Simulation summary

Compound & System & Theory & Remark & Reactive adsorption energy from the gas (negative if exothermic) [eV] \\
\hline
SOCl2 on mono-Cl-terminated Si(100)-(2×1), both dimer atoms carrying one Cl each & coverage 0.85 per nm², reacted: split into SCl2 (unbound) and O (on Si), 1 S-O bond opened & ωB97M-V//r²SCAN+rVV10 & not checked against measurements; other products may be lower & -3.07 \\
adsorption structure of CF3COOH on dehydrated a-SiO2 bearing 1.4 free OH nm⁻² and strained, surface-exposed silicon atoms & coverage 0.69 per nm², reacted: split into C2O2F3 (on Si) and H (on O), 1 O-H bond opened & RPBE-D3//r²SCAN+rVV10 & the same calculation in r2SCAN+rVV10 missed its lab check; one small patch, and a learned potential made the glass; the surface is metastable, as it has a lower form; other products may be lower & -2.01 \\